Calculated properties

ωB97M-V//ωB97X-D3(BJ) run on SiH₂I + I⁺ dissociation channel of the isolated, rearranged SiH₂I₂⁺ ion (remark: not checked against measurements) finished: ΔE_diss(0 K) = 4.06 eV
r2SCAN+rVV10 run on calcium-doped wurtzite Zn₀.₆₇Mg₀.₃₃O (4.17% of cation sites), unstressed single-domain crystal, disorder represented by a single Zn₃₀Mg₁₆Ca₂O₄₈ quasirandom cell (remark: not checked against measurements) finished: piezoelectric tensor component e33 = 1.56 C m⁻², piezoelectric tensor component e31 = -0.66 C m⁻², piezoelectric tensor component e15 = -0.47 C m⁻², thin-film piezoelectric stress constant e31,f (clamped) = -1.62 C m⁻²
r2SCAN+rVV10//rev-vdW-DF2 run on AlH(CH3) adsorbed on Al-terminated θ-CuAl2(001) precovered with 2.2 hfac per nm², 1.83 nm² cell, hfac: hexafluoroacetylacetonate (remark: the same calculation in rev-vdW-DF2 missed its lab check on clean surfaces; the layer rearranges into a lower form than its reference; the search may have missed a lower arrangement of the layer; the clean surface's cell may differ in width) finished: adsorption energy difference from the bare surface (positive if weaker) = -0.22 eV
DFT (r2SCAN) run on zinc blende AlN with In on 50% of the cation sites, stress-free, one quasi-random Al24In24N48 cell (remark: not checked against measurements) finished: relative energy with respect to the wurtzite phase = 16.6 meV per formula unit
ωB97M-V//ωB97X-D3(BJ) run on gas-phase DI process e⁻ + InH(OH)₂ → 2e⁻ + InH(OH)⁺ + OH (remark: not checked against measurements) finished: 0 K thermochemical threshold energy = 10.83 eV
r2SCAN+rVV10 run on Cu₂O(100) with 5.6 bridging OH/nm² (model of native copper oxide), tetrakis(dimethylamido)hafnium adsorbed on a full inhibitor layer of 3-hexyne (bound by hexyne + H* → C6H11*; 2.8 per nm²), 1.43 nm² surface unit cell finished: shortest H···H distance between the molecule and an inhibitor = 2.23 Å, precursor Hf height relative to the top of the undisturbed layer (highest heavy atom) = 2.6 Å, net molecular charge in the adsorbed state (Bader partitioning) = 0.01 e
HSE06 (partly with r2SCAN force constants) + T-matrix and Boltzmann transport run on wurtzite BeO in P63mc, B on Be's site, charge -1, B relaxed off the site, no free-carrier scattering, 1e20 defects/cm³ (remark: the same calculation in r2SCAN missed its lab check on dopants that give free carriers; the defect's scattering is probably a little low) finished: mean phonon scattering rate at 3 THz due solely to defect-induced IFC changes = 5.2 ns⁻¹, mean phonon scattering rate at 4 THz due solely to defect-induced IFC changes = 29 ns⁻¹, mean phonon scattering rate at 6 THz due solely to defect-induced IFC changes = 170 ns⁻¹, mean phonon scattering rate at 8 THz due solely to defect-induced IFC changes = 130 ns⁻¹, mean phonon scattering rate at 12 THz due solely to defect-induced IFC changes = 150 ns⁻¹, mean phonon scattering rate at 16 THz due solely to defect-induced IFC changes = 170 ns⁻¹
r2SCAN+rVV10 run on parallel bilayer of CdBr2 on InSe in AbbA AbC stacking, stacking written from the bottom layer up, anion sites capitalized, lattice mismatch fully accommodated by strain (remark: not checked against measurements) finished: stacking energy relative to AbbA BcA = 70.47 meV per unit cell, d_int (distance between the layers' facing atomic planes) = 3.876 Å, Δφ (electrostatic potential in vacuum, above minus below) = 19.3 mV